Simulation summary

Formula	Space group	Case	Theory	Remark	Result
Ba3ScO	#221	-	HSE06	-	calculated energy gap 0.00 eV
Y2CoPt	#123	fixed Y2CoNi cell	PBEsol+DMFT	-	largest lasting magnetic moment of any d shell in the paramagnetic regime 0.612 μ_B; largest instantaneous d-electron local moment 1.535 μ_B; effective mass enhancement 1.977
Mo4AlGeC2	#187	+2.4% (10-10) biaxial strain, out-of-plane dimension fixed	HSE06	-	DOS near EF (about ±0.2 eV) 0.468 states/eV per atom; energy relative to the unstrained structure 23.72 meV atom⁻¹; avg. in-plane stress (+ = tension) 11.31 GPa
AgCuZnSiTe4	#82	-	PET-MAD-S 1.6 (machine-learned potential)	-	elastic stiffness constant C44 27.83 GPa; νH 0.325; polycrystalline P-wave velocity 3.657 km s⁻¹; polycrystalline transverse sound velocity 1.861 km s⁻¹; θD from elastic constants 203.8 K
Nb2MoAl12	#8	+1% uniaxial deformation along [010]	r2SCAN	-	d_max from Mo to its first coordination shell 2.834 Å; avg. transverse strain εT -0.213 %
BaAgCrTe3	P21/m	no spin	r2SCAN	-	lattice parameter along the a axis 8.277 Å; lattice constant b 4.224 Å; c-axis lattice parameter 10.08 Å; calculated density 6.719 g/cm3; average nearest-neighbour interatomic distance 2.840 Å
PbSn2HgSe4	#65	-	PBEsol	-	E_f -0.37 eV per atom
Hf3ZrSb2As2	#156	-	optPBE-vdW	-	calculated energy gap 0.00 eV
Sr2Cu2CdO2Se2	#139	-	r2SCAN	-	harmonic average of the effective mass of holes over crystal directions 0.610 mₑ
CrIr2Rh	#123	-	PBEsol	-	DOS near EF (about ±0.2 eV) 0.754 states/eV per atom; avg. Fermi velocity vF 5.309 10⁵ m/s; spin polarization ratio near the Fermi energy 42.17 %; largest on-site spin moment 1.612 μ_B
AlB2-type ZrB2	-	+2% uniaxial deformation along [0001]	HSE06	-	calculated energy gap 0.00 eV
Fe3Ni4Si	#139	-	PET-OMat-S (machine-learned potential)	-	E_f -0.19 eV per atom
C10Br8N2	P21/c	at 1 GPa	r2SCAN+D3(BJ)	-	me* 2.06 mₑ
TaCo2Ni	#119	-	EAM (force field)	-	average volume per atom 12.2 Å³ per atom
CaScTl6	P4/mmm	-	TPSS	-	DOS near EF (about ±0.2 eV) 0.668 states/eV per atom
ZnMn2CrO6	#146	-	r2SCAN	doubtful: the cell's symmetry or starting geometry may have kept it from a lower structure	calculated energy gap 0.00 eV